r²SCAN+rVV10 run on W(NtBu)2(NMe2)2 adsorbed on fluorinated wurtzite ZnO(10-10), with 11.9 F per nm², molecular adsorption, coverage 0.50 nm⁻² (remark: the surface is metastable, as it has a lower form; a bond of the surface opens) finished: shortest bond from adsorbate W to surface F = 2.25 Å, shortest bond from adsorbate N to surface Zn = 1.93 Å, largest adsorption-induced change in W-N bond length = 0.125 Å, largest adsorption-induced change in C-N bond length = 0.044 Å